First-principles data

When BaSrGa2 in P2/m (P-1 order with 56% unlike pairs) is calculated with DFT-PBEsol (remark: doubtful: the cells may differ in a second way, such as a distortion that only some of them made, so their differences needn't come from the stated change), the density of states within about 0.4 eV of the Fermi energy is 0.773 states/eV per atom and the total energy with respect to the Cmcm-ordered phase is -2.637 meV atom⁻¹.